DFT results

a-HfO2/a-In2O3 stack, In atom (bonded to 5 O at 2.07 to 2.24 Å; 3.1 Å from the defect's centre; 3.3 Å into the amorphous In2O3 from the interface) at an O vacancy with added N (charge +4; spin moment 1 μB; 0.3 Å into the amorphous In2O3 from the interface) in a stack by PBEsol ΔSCF on HSE06 geometries (remark: atoms' shifts narrowly missed their lab check; one small model of the interface; includes a wider rearrangement of the stack; atoms move off their sites) => initial-state contribution to the In 3d core-level shift relative to the same atom without the defect 0.86 eV, final-state term of ΔE_B(In 3d) relative to the same atom in the defect-free model -0.06 eV